Task: estimate the AK13 result for triclinic ordered AgGaSe$_{1.75}$S$_{0.25}$ (space group P1, no. 1).
Answer: electron effective mass m* 0.21 m₀

Q: What does HSE06 give for In4Al7GeAs10Sb2 (space group Pm) (close pair) (remark: doubtful: it includes the strain energy of another functional's geometry)?
A: The pair interaction energy (negative = attractive) is -0.026 eV.

Task: estimate the HSE06 result for tetragonal Ag2 K1 P1 Se4 (100) (space group I-42m, no. 121) (3.4 Å thin film).
Answer: mean nearest-neighbour distance 2.480 angstrom, extent of the slab's atomic coordinates along the surface normal 2.553 angstrom and minimum interatomic distance 2.234 angstrom

Task: estimate the PBEsol result for cubic intermetallic MgPdAuZn (110) (space group F-43m, no. 216) (13.3 Å thin film).
Answer: computed band gap 0.00 eV

Q: What does WC give for Au incorporated on the Ru sublattice (AuRu) in tetragonal intermetallic Hf$_2$MoRu (space group P4/mmm, no. 123) (substitution level 1/8)?
A: The near-Fermi-level density of states (DOS, window half-width ≈ 0.4 eV) is 0.852 states/eV per atom.

Q: What does optB88-vdW give for ordered TiI2.5Br0.5 (space group Amm2, orthorhombic)?
A: The formation enthalpy is -1.39 eV per atom.

Q: What does rVV10 give for a sheet of Hf2ZrSn2S10 (space group Cm) (2 layers)?
A: The electron effective mass m* is 0.52 m₀.

Q: What does r²SCAN+SOC give for P incorporated on the Cu sublattice (PCu) in rhombohedral lanthanum copper oxide (LaCuO$_3$) (space group R-3c, no. 167) (substitution level 1/8)?
A: The near-Fermi-level density of states (DOS, window half-width ≈ 0.4 eV) is 0.260 states/eV per atom.

Task: estimate the HSE06 result for BaIrAl4 (space group Pmma).
Answer: formation enthalpy -0.64 eV per atom

Q: What does HSE06 give for trigonal intermetallic SrLa$_2$ (10-10) (space group P-3m1, no. 164) (16.4 Å thin film)?
A: The computed band gap is 0.00 eV.

Q: What does LDA give for Cd incorporated on the Ir sublattice (CdIr) in CuAu-type NbIr (substitution level 1/16) (remark: doubtful: it includes the strain energy of another functional's geometry)?
A: The substitution energy E$_{sub}$ is 1.52 eV.

Q: What does r²SCAN+rVV10 give for neutral antisite Pb on the Se sublattice (PbSe) (next to 1 Cd and 2 Pb) in triclinic Cd1 Pb1 Se1 Te1 (space group P1, no. 1) (supercell size: 36 atoms, reference: pure elements) (remark: doubtful: it includes the strain energy of another functional's geometry)?
A: The E$_{form}$ is 1.81 eV.